{"compound": "Si(001)/Si4O5N2 interface", "system": "Si dangling bond (backed by three Si, a model of the Pb1 centre) with Sb in place of the Si near the interface, 1.1 Å on the silicon side of interface no. 2", "method": "HSE", "remark": "one site in one model; not checked against measurements", "passivation reaction energy (negative if exothermic) exchanging atoms with rhombohedral Sb and Si (Fermi level at mid-gap of Si) [eV]": -0.69}
{"compound": "Si dangling bond (backed by two O and one Si) with Sb in place of the Si near the interface of SiO2 on Si0.75Ge0.25(110) strained to Si", "system": "1.4 Å deep in a-SiO2, measured from interface 1", "method": "r²SCAN", "remark": "one site in one model; not checked against measurements", "passivation reaction energy (negative if exothermic) exchanging atoms with rhombohedral Sb and Si (Fermi level at mid-gap of Si0.75Ge0.25) [eV]": 1.14}